bare Ru(10-10), reaction SiMe3(NMe2) → C5H14NSi* + H* (by C-H scission; SiMe3(NMe2) = (dimethylamino)trimethylsilane), 0.92 nm² cell, gas at 10 Pa; transition-state theory on optB88-vdW//r2SCAN+rVV10 (remark: r2SCAN+rVV10 missed its lab check on sticking probabilities; assumes that the H is carried off; its electronic state is in doubt; r2SCAN+rVV10's magnetism here may be an artefact); common logarithm of the net per-site reaction rate in s⁻¹ at 150 °C, competition from other reactions ignored 4.4; common logarithm of the net per-site reaction rate in s⁻¹ at 250 °C, competition from other reactions ignored 4.3; common logarithm of the net per-site reaction rate in s⁻¹ at 350 °C, competition from other reactions ignored 4.3; common logarithm of the net per-site reaction rate in s⁻¹ at 450 °C, competition from other reactions ignored 4.3